Relaxed structures from a DFT study of In on Hf's site near the interface of amorphous HfO2 on amorphous InGa3Zn2O8

They can include metastable forms and reference structures, such as a clean host or a free molecule. Learned potentials proposed many of the starting structures, and made any amorphous part.

A periodic cell (Ga30Hf39In11O160Zn20, charge +1), relaxed in r2SCAN:
260
Lattice="11 0 0 0 11 0 0 0 25.96" pbc="T T T"
Ga 0.88 4.764 0.224
O 0.645 1.297 0.348
Ga 1.831 9.309 0.541
O 4.309 10.973 0.682
O 4.527 5.705 0.762
O 0.53 8.028 0.836
O 3.477 8.431 0.911
Zn 4.782 1.872 0.992
O 10.298 5.773 0.963
In 9.703 2.429 1.059
O 7.683 9.915 1.322
Zn 7.277 0.809 1.72
O 1.86 5.489 1.688
O 7.203 5.833 1.707
Zn 7.092 7.934 1.775
In 9.798 9.781 1.774
O 1.083 10.355 1.91
Ga 1.429 1.299 2.075
Zn 5.703 4.576 2.06
Ga 4.527 9.777 2.112
O 3.184 2.034 2.2
O 6.21 2.631 2.163
O 0.611 3.051 2.322
Ga 0.533 6.754 2.27
O 9.043 7.744 2.316
O 9.331 0.835 2.424
In 3.491 6.781 2.446
Ga 8.91 5.591 2.538
O 8.912 3.697 2.583
Zn 2.684 3.854 2.706
O 5.266 8.091 2.864
O 5.793 0.078 3.044
O 1.73 7.838 3.172
O 4.263 4.95 3.414
O 3.364 10.162 3.495
Zn 7.513 2.899 3.636
O 10.607 5.797 3.568
Zn 4.049 1.021 3.726
Ga 1.508 9.659 3.689
Ga 0.21 4.073 3.837
O 10.344 9.635 3.91
O 1.183 0.793 4.007
O 8.187 6.058 4.304
In 10.089 0.817 4.403
In 9.077 7.972 4.449
Ga 6.786 10.709 4.531
O 1.93 4.272 4.58
Ga 5.485 7.925 4.713
O 7.132 8.935 4.733
O 3.502 6.995 4.921
O 8.061 1.039 4.963
O 10.334 2.982 5.024
O 6.632 3.554 5.189
Ga 3.458 5.145 5.162
O 3.696 1.894 5.368
Ga 7.23 5.217 5.583
O 1.662 9.445 5.58
O 5.898 6.463 5.724
In 1.863 1.157 5.985
O 5.98 0.326 6.075
Ga 2.82 8.173 6.134
Zn 5.025 2.963 6.226
O 10.742 0.268 6.401
O 9.742 7.989 6.418
O 4.632 8.818 6.357
Ga 10.437 3.559 6.748
Zn 0.07 9.328 6.703
Ga 7.509 1.335 6.798
O 4.022 4.599 6.848
Ga 4.754 10.523 7.126
O 10.656 5.283 7.202
O 7.999 5.266 7.295
O 3.035 0.065 7.448
Zn 5.633 7.288 7.394
O 0.78 2.378 7.477
O 9.045 2.492 7.476
Ga 9.143 6.707 7.57
O 6.3 2.456 7.681
O 2.105 7.637 7.749
Ga 10.232 1.017 8.002
O 8.264 0.106 8.102
Zn 0.976 6.077 8.239
O 7.375 7.767 8.163
O 0.524 9.902 8.614
Ga 7.338 9.516 8.732
O 5.681 10.588 8.725
In 7.674 3.719 8.798
Ga 4.17 4.777 8.767
O 4.552 6.814 8.902
Zn 1.839 2.686 9.015
Ga 2.273 10.415 8.99
O 10.223 7.069 9.134
O 3.762 2.977 9.151
Zn 5.393 1.744 9.252
O 5.957 4.737 9.528
Ga 2.888 7.544 9.506
O 2.401 5.611 9.552
O 10.204 1.165 9.832
Ga 10.774 8.84 9.947
O 3.495 9.328 9.87
O 8.941 9.468 9.928
O 2.081 0.873 10.046
Ga 8.522 0.57 10.208
O 7.378 2.04 10.226
O 9.12 4.285 10.177
In 6.282 6.701 10.197
O 6.389 8.937 10.458
Ga 9.584 6.006 10.573
O 1.343 7.947 10.606
O 1.189 3.306 10.713
Ga 4.954 10.159 10.766
O 4.937 1.04 11.011
O 8.156 6.975 11.118
Zn 0.639 0.521 11.24
Ga 1.838 5.02 11.342
In 3.184 2.153 11.432
Ga 7.987 8.844 11.487
O 10.996 5.541 11.602
O 3.474 4.179 11.685
In 10.28 3.34 11.76
O 10.953 9.688 11.77
Zn 6.723 2.504 11.944
O 5.065 6.73 11.901
O 8.041 10.813 11.859
Ga 1.032 8.146 12.505
O 10.579 1.433 12.58
Ga 4.717 5.092 12.603
O 4.92 9.914 12.669
O 2.035 6.395 12.796
O 2.309 0.967 12.935
O 5.992 3.862 12.95
Zn 9.749 10.755 13.03
Zn 5.563 8.04 13.209
O 7.436 8.608 13.231
O 0.97 3.719 13.325
O 9.387 4.395 13.448
O 10.489 7.523 13.444
O 7.54 1.727 13.609
Zn 3.258 10.381 13.682
In 6.799 10.719 13.701
Hf 0.109 5.556 13.806
O 2.111 8.704 13.94
Hf 1.011 1.95 14.258
O 4.248 5.222 14.409
Zn 8.956 8.095 14.455
Hf 3.099 6.934 14.704
O 8.798 10.389 14.667
O 7.401 2.523 14.822
O 4.793 1.889 14.929
O 4.904 7.871 14.973
Hf 5.563 3.726 15.064
O 0.429 0.056 15.226
O 10.121 2.305 15.177
O 1.586 5.702 15.259
Hf 8.887 4.02 15.451
O 5.941 10.382 15.502
O 7.083 5.021 15.592
O 10.079 5.644 15.603
O 3.058 10.499 15.608
O 2.159 2.501 15.725
Hf 9.652 0.584 16.051
O 7.973 7.855 16.058
Hf 1.363 9.492 16.302
Hf 4.544 0.614 16.368
Hf 6.142 8.636 16.546
O 2.619 7.708 16.577
O 10.915 7.908 16.658
Hf 0.631 6 17.017
O 0.101 3.831 17.126
O 5.336 3.824 17.098
O 10.293 10.194 17.448
O 8.422 4.087 17.504
Hf 1.893 2.992 17.566
O 5.414 7.035 17.585
O 6.035 1.096 17.701
Hf 6.78 5.426 17.718
O 9.359 1.58 17.838
Hf 9.138 8.311 17.753
O 4.887 9.645 17.924
O 7.52 9.564 17.942
O 3.514 1.702 17.979
O 2.253 4.958 17.994
O 2.138 9.936 18.007
Hf 3.587 8.021 18.445
O 0.966 1.496 18.598
O 8.205 6.688 18.593
Hf 9.922 3.462 18.747
Hf 5.317 2.712 18.852
O 10.709 5.661 18.858
O 1.618 7.484 19.062
Hf 10.147 0.278 19.218
Hf 6.49 10.863 19.291
Hf 2.698 0.328 19.441
O 6.085 4.631 19.43
O 10.091 8.337 19.562
O 3.809 6.413 19.716
O 6.964 1.989 19.866
Hf 1.744 5.583 19.931
O 4.674 0.836 20.063
O 0.828 3.733 20.096
O 3.301 9.348 20.142
O 8.421 10.701 20.148
O 8.817 4.399 20.157
O 0.784 10.654 20.284
O 9.866 1.976 20.404
O 4.152 3.349 20.424
Hf 9.423 6.357 20.392
Hf 0.908 8.658 20.597
O 6.17 9.655 20.981
O 2.363 1.513 21.149
Hf 4.722 5.232 21.153
Hf 7.634 3.191 21.314
O 0.358 6.653 21.289
O 8.046 7.573 21.295
Hf 0.553 2.247 21.464
O 2.627 5.471 21.75
Hf 8.136 9.517 21.822
Hf 4.391 8.95 21.891
Hf 4.221 1.927 22.009
O 6.612 4.813 21.978
O 5.292 7.081 22.042
O 10.272 9.331 21.98
O 2.287 8.313 22.163
O 9.097 5.55 22.392
O 6.222 2.073 22.524
O 4.216 10.88 22.537
O 4.239 3.9 22.897
Hf 7.232 6.575 22.919
O 8.697 2.732 22.973
O 0.457 3.434 23.059
Hf 1.636 6.645 23.093
O 0.423 0.872 23.204
O 7.233 8.601 23.503
O 8.688 10.677 23.498
Hf 10.683 10.086 23.756
Hf 9.643 4.333 23.88
O 3.175 1.656 24.022
O 0.356 8.128 23.997
O 4.289 8.858 24.035
Hf 7.107 2.131 24.411
O 3.125 6.285 24.41
O 0.321 5.712 24.527
O 5.813 5.877 24.484
Hf 1.263 2.13 24.618
Hf 3.932 10.803 24.562
O 6.077 0.236 24.682
O 8.539 6.43 24.676
Hf 4.148 4.41 24.768
O 1.927 10.236 24.939
O 8.05 3.84 25.111
Hf 7.501 9.887 25.14
O 5.431 2.945 25.405
Hf 10.207 7.282 25.402
Hf 4.658 7.385 25.357
O 10.685 3.436 25.501
O 2.335 3.762 25.473
O 9.608 9.345 25.519
Zn 7.231 5.422 25.811
O 8.201 1.212 25.898
O 6.32 8.306 25.952

A periodic cell (Ga30Hf39In11O160Zn20, charge +1), relaxed in r2SCAN:
260
Lattice="11 0 0 0 11 0 0 0 25.96" pbc="T T T"
O 6.268 8.342 0.009
Ga 0.842 4.804 0.218
O 0.592 1.313 0.375
Ga 1.806 9.33 0.547
O 4.289 10.982 0.683
O 4.498 5.722 0.753
O 0.512 8.042 0.819
O 3.448 8.445 0.918
Zn 4.753 1.889 0.971
O 10.259 5.806 0.969
In 9.679 2.434 1.067
O 7.651 9.944 1.329
Zn 7.241 0.833 1.724
O 1.826 5.508 1.687
O 7.17 5.85 1.71
Zn 7.064 7.954 1.781
In 9.768 9.81 1.782
O 1.052 10.364 1.92
Ga 1.405 1.306 2.089
O 6.185 2.636 2.147
Zn 5.674 4.588 2.065
Ga 4.503 9.781 2.113
O 3.159 2.043 2.185
O 0.597 3.06 2.34
Ga 0.507 6.779 2.266
O 9.023 7.777 2.307
O 9.301 0.855 2.444
Ga 8.89 5.618 2.52
In 3.467 6.786 2.451
O 8.904 3.725 2.57
Zn 2.643 3.86 2.7
O 5.24 8.096 2.873
O 5.777 0.082 3.055
O 1.71 7.85 3.173
O 4.227 4.942 3.403
O 3.339 10.178 3.492
Zn 7.503 2.933 3.602
O 10.587 5.823 3.571
Zn 4.055 1.036 3.696
Ga 1.49 9.661 3.701
Ga 0.183 4.096 3.834
O 10.331 9.648 3.925
O 1.167 0.797 4.013
O 8.169 6.09 4.281
In 10.082 0.828 4.423
In 9.075 7.981 4.454
Ga 6.777 10.703 4.535
O 1.899 4.276 4.594
Ga 5.48 7.916 4.719
O 7.125 8.927 4.718
O 3.499 6.976 4.911
O 8.065 1.015 4.99
O 10.299 3.008 5.02
O 6.6 3.619 5.105
Ga 3.44 5.126 5.165
O 3.704 1.918 5.329
Ga 7.236 5.242 5.569
O 1.653 9.414 5.592
O 5.915 6.485 5.761
In 1.899 1.151 5.963
O 5.991 0.279 6.1
Ga 2.812 8.137 6.136
Zn 5.048 2.972 6.171
O 10.788 0.267 6.421
O 9.742 7.98 6.429
O 4.624 8.784 6.363
Ga 10.444 3.575 6.739
Zn 0.06 9.321 6.724
Ga 7.542 1.279 6.819
O 4.02 4.588 6.848
Ga 4.768 10.468 7.144
O 8.037 5.277 7.269
O 10.67 5.277 7.266
O 3.048 0.052 7.427
O 0.815 2.399 7.445
Zn 5.675 7.316 7.429
O 9.089 2.466 7.477
O 6.335 2.474 7.565
Ga 9.18 6.712 7.61
O 2.12 7.591 7.758
Ga 10.332 1.063 8.01
O 8.325 0.05 8.131
O 7.429 7.768 8.243
Zn 1.02 6.037 8.287
O 0.482 9.852 8.661
O 5.716 10.534 8.734
In 7.709 3.747 8.755
Ga 4.221 4.747 8.768
O 4.607 6.808 8.934
Ga 7.387 9.5 8.873
Ga 2.257 10.357 8.943
Zn 1.897 2.652 8.963
Zn 5.442 1.661 9.122
O 3.826 2.904 9.103
O 10.261 7.079 9.189
O 5.998 4.734 9.509
Ga 2.927 7.503 9.507
O 2.466 5.552 9.573
O 3.527 9.289 9.736
O 10.272 1.234 9.853
O 2.055 0.804 10.005
O 7.315 2.057 9.96
Ga 8.557 0.656 10.087
Ga 10.785 8.813 10.052
O 9.178 4.216 10.204
In 6.371 6.697 10.206
O 8.933 9.63 10.214
Ga 9.679 5.929 10.617
O 1.397 7.896 10.642
O 6.498 8.959 10.564
O 1.311 3.217 10.701
Ga 4.944 10.054 10.771
O 5.014 0.964 10.973
O 8.268 6.959 11.072
Zn 0.654 0.418 11.268
In 3.251 2.078 11.294
Ga 1.976 4.896 11.394
O 3.665 4.091 11.612
O 0.089 5.363 11.623
Zn 6.493 2.214 11.739
In 10.377 3.184 11.74
Ga 8.031 8.767 11.729
O 7.954 0.814 11.872
O 0.035 9.608 11.884
O 5.298 6.619 11.972
Ga 4.967 4.943 12.516
Ga 1.109 8.017 12.539
O 4.69 9.523 12.493
O 10.752 1.336 12.731
O 8.019 10.621 12.708
O 2.567 0.794 12.809
O 2.158 6.286 12.818
O 6.209 3.638 12.902
O 1.318 3.624 13.266
Zn 5.725 8.069 13.285
O 10.584 7.319 13.384
O 7.653 8.223 13.411
Zn 10.099 10.476 13.472
O 9.702 4.072 13.628
Zn 3.379 10.155 13.652
Hf 0.253 5.401 13.81
Hf 1.403 1.837 14.102
O 2.109 8.539 14.064
O 4.393 5.117 14.325
In 7.229 0.421 14.633
Zn 8.966 7.405 14.61
Hf 3.177 6.791 14.711
O 5.55 1.794 14.79
Hf 5.74 3.804 15.045
O 4.907 7.774 14.995
O 0.527 10.843 14.99
O 8.963 10.339 15.102
O 8.456 2.006 15.326
O 1.657 5.526 15.343
O 2.861 2.285 15.497
O 7.342 4.851 15.451
O 10.08 5.798 15.52
O 5.764 10.323 15.493
O 3.138 10.481 15.529
O 0.191 2.278 15.673
Hf 9.159 3.919 15.706
Hf 9.938 0.753 16.176
Hf 4.404 0.857 16.206
O 7.88 7.638 16.225
Hf 1.454 9.408 16.172
O 2.604 7.595 16.588
O 10.898 7.985 16.635
Hf 6.112 8.634 16.556
O 5.394 3.828 17.008
Hf 0.65 6.109 17.05
Hf 1.742 2.946 17.144
O 10.924 4.064 17.099
O 5.853 1.083 17.636
O 8.426 4.184 17.624
O 5.361 7 17.566
O 10.287 10.282 17.555
Hf 9.12 8.422 17.733
Hf 6.848 5.52 17.771
O 9.414 1.708 17.93
O 3.421 1.839 17.919
O 7.504 9.645 17.869
O 2.169 10.017 17.886
O 2.148 4.774 18.012
O 4.946 9.525 18.093
O 0.96 1.69 18.492
Hf 3.583 7.989 18.453
O 8.185 6.778 18.692
Hf 5.235 2.763 18.804
Hf 9.978 3.558 18.888
O 10.698 5.719 18.895
O 1.577 7.462 18.993
Hf 6.342 10.838 19.231
Hf 10.005 0.313 19.298
Hf 2.602 0.433 19.343
O 6.041 4.698 19.387
O 10.074 8.39 19.547
O 3.753 6.391 19.7
O 6.864 2.023 19.802
Hf 1.704 5.561 19.925
O 4.561 0.856 20.005
O 3.153 9.353 20.126
O 8.284 10.723 20.135
O 8.779 4.456 20.223
O 0.737 10.731 20.198
O 0.659 3.83 20.289
O 4.156 3.382 20.433
Hf 9.405 6.437 20.427
O 9.806 2.004 20.481
Hf 0.92 8.71 20.542
O 6.079 9.691 20.983
O 2.298 1.582 21.125
Hf 4.682 5.264 21.177
Hf 7.559 3.194 21.283
O 0.351 6.734 21.277
O 8.005 7.634 21.317
Hf 0.493 2.256 21.546
O 2.586 5.509 21.754
Hf 8.042 9.568 21.83
Hf 4.304 8.989 21.878
O 10.218 9.437 21.931
Hf 4.158 1.954 21.994
O 6.585 4.846 21.967
O 5.237 7.122 22.027
O 2.227 8.373 22.185
O 9.085 5.642 22.436
O 6.173 2.088 22.505
O 4.146 10.915 22.525
O 4.196 3.928 22.898
Hf 7.195 6.614 22.93
O 8.645 2.781 22.953
O 0.426 3.453 23.13
Hf 1.581 6.691 23.086
O 0.386 0.896 23.241
O 7.177 8.636 23.518
O 8.624 10.718 23.503
Hf 10.614 10.111 23.738
Hf 9.601 4.362 23.886
O 3.133 1.687 24.026
O 0.267 8.158 23.967
O 4.252 8.89 24.025
Hf 7.07 2.158 24.398
O 3.076 6.319 24.41
O 0.279 5.752 24.536
O 5.767 5.911 24.473
Hf 3.895 10.834 24.56
O 6.034 0.27 24.675
Hf 1.231 2.156 24.658
O 8.474 6.478 24.71
Hf 4.105 4.443 24.772
O 1.905 10.263 24.953
O 8.003 3.87 25.1
Hf 7.453 9.919 25.156
Hf 4.614 7.418 25.35
O 5.394 2.973 25.393
Hf 10.154 7.319 25.407
O 10.642 3.471 25.524
O 2.301 3.787 25.491
O 9.562 9.38 25.521
Zn 7.174 5.443 25.814
O 8.16 1.241 25.895

A periodic cell (Ga30Hf39In11O160Zn20, net moment 1 μB), relaxed in r2SCAN:
260
Lattice="11 0 0 0 11 0 0 0 25.96" pbc="T T T"
Ga 0.878 4.754 0.234
O 0.652 1.29 0.336
Ga 1.836 9.296 0.537
O 4.306 10.97 0.67
O 4.528 5.695 0.75
O 0.578 7.976 0.795
O 3.488 8.427 0.904
Zn 4.78 1.869 0.994
O 10.294 5.759 0.959
In 9.69 2.435 1.055
O 7.676 9.917 1.319
Zn 7.274 0.812 1.723
O 1.863 5.481 1.691
O 7.203 5.839 1.702
Zn 7.097 7.936 1.781
In 9.791 9.794 1.778
O 1.062 10.339 1.891
Ga 1.42 1.296 2.071
O 6.214 2.627 2.15
Zn 5.712 4.575 2.076
Ga 4.529 9.776 2.108
O 3.177 2.032 2.188
O 0.599 3.054 2.305
Ga 0.529 6.747 2.266
O 9.064 7.75 2.297
O 9.325 0.843 2.416
Ga 8.906 5.583 2.541
In 3.487 6.783 2.454
O 8.894 3.694 2.575
Zn 2.696 3.849 2.709
O 5.267 8.091 2.857
O 5.782 0.075 3.038
O 1.718 7.842 3.162
O 4.267 4.955 3.409
O 3.347 10.163 3.471
Zn 7.514 2.874 3.646
O 10.603 5.79 3.563
Zn 4.038 1.015 3.725
Ga 1.493 9.661 3.687
Ga 0.217 4.069 3.834
O 10.342 9.643 3.905
O 1.177 0.793 3.988
O 8.177 6.071 4.289
In 10.083 0.824 4.406
In 9.082 7.977 4.446
Ga 6.781 10.715 4.529
O 1.936 4.272 4.566
Ga 5.489 7.933 4.712
O 7.137 8.939 4.712
O 8.046 1.064 4.942
O 3.491 6.998 4.912
O 10.332 2.986 5.019
O 6.61 3.572 5.166
Ga 3.461 5.149 5.165
O 3.691 1.902 5.354
Ga 7.226 5.223 5.575
O 1.658 9.447 5.574
O 5.891 6.468 5.721
In 1.86 1.161 5.984
O 5.984 0.322 6.079
Ga 2.82 8.178 6.135
Zn 5.021 2.968 6.221
O 10.738 0.274 6.397
O 9.743 7.997 6.415
O 4.633 8.823 6.35
Ga 10.43 3.57 6.747
Zn 0.071 9.336 6.713
Ga 7.508 1.342 6.798
O 4.01 4.599 6.851
Ga 4.756 10.525 7.137
O 10.658 5.299 7.182
O 8 5.266 7.282
O 3.035 0.071 7.448
Zn 5.635 7.296 7.395
O 0.771 2.388 7.48
O 9.042 2.498 7.472
Ga 9.148 6.707 7.564
O 6.295 2.466 7.671
O 2.105 7.652 7.755
Ga 10.233 1.027 8.003
O 8.267 0.11 8.095
Zn 0.98 6.084 8.23
O 7.379 7.765 8.17
O 0.522 9.915 8.621
Ga 7.343 9.519 8.732
O 5.676 10.608 8.744
In 7.669 3.73 8.799
Ga 4.167 4.781 8.77
O 4.551 6.821 8.905
Zn 1.833 2.695 9.015
Ga 2.277 10.423 8.993
O 10.232 7.073 9.132
Zn 5.39 1.75 9.248
O 3.759 2.979 9.167
O 5.949 4.737 9.539
Ga 2.892 7.555 9.512
O 2.398 5.619 9.555
O 10.196 1.18 9.84
Ga 10.777 8.84 9.949
O 3.496 9.342 9.886
O 8.945 9.474 9.933
O 2.083 0.88 10.055
Ga 8.508 0.577 10.197
O 7.368 2.048 10.216
O 9.128 4.293 10.172
In 6.289 6.704 10.194
O 6.391 8.941 10.466
Ga 9.588 6.015 10.569
O 1.346 7.955 10.62
O 1.185 3.313 10.72
Ga 4.963 10.174 10.767
O 4.961 1.068 11.047
O 8.163 6.98 11.134
Zn 0.622 0.527 11.225
Ga 1.832 5.032 11.336
In 3.18 2.164 11.431
Ga 7.991 8.848 11.489
O 10.996 5.549 11.613
O 3.461 4.191 11.702
In 10.268 3.341 11.751
O 10.955 9.698 11.784
Zn 6.645 2.446 11.935
O 5.07 6.732 11.906
O 8.039 10.822 11.863
Ga 1.029 8.161 12.516
O 10.589 1.442 12.591
Ga 4.724 5.093 12.598
O 4.917 9.919 12.677
O 2.035 6.41 12.811
O 2.319 0.981 12.953
O 5.982 3.847 12.951
Zn 9.741 10.768 13.02
Zn 5.561 8.047 13.204
O 7.433 8.618 13.237
O 0.97 3.727 13.339
O 9.389 4.403 13.455
O 10.495 7.531 13.466
O 7.534 1.728 13.609
Zn 3.258 10.389 13.68
In 6.796 10.721 13.702
Hf 0.111 5.561 13.809
O 2.099 8.715 13.97
Hf 1.015 1.96 14.254
O 4.253 5.225 14.412
Zn 8.954 8.116 14.451
Hf 3.102 6.929 14.701
O 8.806 10.393 14.673
O 7.397 2.53 14.82
O 4.796 1.889 14.934
O 4.906 7.875 14.976
Hf 5.565 3.727 15.058
O 0.441 0.063 15.247
O 10.119 2.308 15.184
O 1.592 5.699 15.266
Hf 8.885 4.021 15.44
O 5.954 10.383 15.515
O 7.08 5.024 15.595
O 10.086 5.639 15.615
O 3.075 10.496 15.613
O 2.165 2.502 15.731
Hf 9.661 0.584 16.053
O 7.977 7.857 16.059
Hf 1.378 9.485 16.288
Hf 4.553 0.615 16.369
Hf 6.144 8.63 16.545
O 2.629 7.7 16.582
O 10.924 7.908 16.665
Hf 0.637 5.999 17.018
O 0.11 3.826 17.134
O 5.342 3.816 17.102
O 8.424 4.082 17.502
O 10.279 10.188 17.457
Hf 1.899 2.988 17.57
O 5.418 7.029 17.588
O 6.042 1.09 17.707
Hf 6.783 5.418 17.718
O 9.362 1.577 17.845
Hf 9.142 8.308 17.753
O 4.892 9.637 17.934
O 3.52 1.697 17.983
O 2.261 4.954 17.998
O 7.517 9.551 17.954
O 2.142 9.929 18.003
Hf 3.591 8.016 18.445
O 0.97 1.488 18.599
O 8.209 6.681 18.593
Hf 9.923 3.456 18.743
Hf 5.322 2.707 18.855
O 10.713 5.657 18.86
O 1.622 7.479 19.064
Hf 10.149 0.273 19.221
Hf 6.491 10.854 19.295
Hf 2.699 0.32 19.439
O 6.086 4.627 19.434
O 10.093 8.329 19.565
O 3.812 6.409 19.722
O 6.968 1.984 19.869
Hf 1.746 5.578 19.932
O 4.676 0.829 20.065
O 0.832 3.728 20.095
O 3.299 9.341 20.144
O 8.817 4.393 20.152
O 8.423 10.697 20.152
O 0.788 10.646 20.282
O 9.867 1.973 20.409
O 4.154 3.343 20.425
Hf 9.426 6.35 20.39
Hf 0.912 8.651 20.598
O 6.173 9.649 20.99
O 2.364 1.509 21.146
Hf 4.724 5.226 21.157
Hf 7.639 3.187 21.316
O 0.36 6.647 21.288
O 8.05 7.568 21.293
Hf 0.555 2.244 21.464
O 2.627 5.463 21.751
Hf 8.144 9.51 21.825
Hf 4.391 8.942 21.892
Hf 4.221 1.921 22.011
O 6.614 4.806 21.98
O 5.298 7.075 22.041
O 10.278 9.332 21.976
O 2.288 8.305 22.167
O 9.1 5.539 22.382
O 6.223 2.065 22.52
O 4.211 10.873 22.532
O 4.241 3.896 22.899
Hf 7.239 6.568 22.918
O 8.693 2.733 22.98
O 0.453 3.434 23.054
Hf 1.634 6.636 23.096
O 0.426 0.869 23.2
O 7.255 8.59 23.508
O 8.697 10.671 23.498
Hf 10.692 10.079 23.759
Hf 9.637 4.337 23.89
O 3.174 1.648 24.017
O 0.34 8.113 23.981
O 4.298 8.851 24.032
Hf 7.103 2.122 24.41
O 3.132 6.285 24.402
O 0.322 5.704 24.529
O 5.821 5.871 24.479
Hf 1.262 2.131 24.614
Hf 3.927 10.795 24.56
O 6.075 0.225 24.668
O 8.549 6.392 24.668
Hf 4.15 4.409 24.774
O 1.924 10.215 24.926
O 8.055 3.819 25.132
Hf 7.506 9.891 25.145
O 5.429 2.935 25.395
Hf 10.207 7.276 25.405
Hf 4.667 7.38 25.361
O 10.686 3.427 25.495
O 2.335 3.761 25.466
O 9.617 9.338 25.523
Zn 7.228 5.407 25.815
O 8.2 1.188 25.882
O 6.333 8.298 25.944
